First-principles data

formula; space group; case; functional; length of the most stretched W–Si bond at 12.5% tensile strain [Å]; length of the most stretched W–Si bond at 15% tensile strain [Å]; length of the most stretched W–Si bond at 17.5% tensile strain [Å]; length of the most stretched W–Si bond at 20% tensile strain [Å]; length of the most stretched W–Si bond at 22.5% tensile strain [Å]; length of the most stretched W–Si bond at 25% tensile strain [Å]
pentatungsten trisilicide; No. 140; W5Si3-type structure, in tension along [100], other stresses relaxed; r2SCAN; 2.858; 2.932; 3.011; 3.093; 3.172; 3.298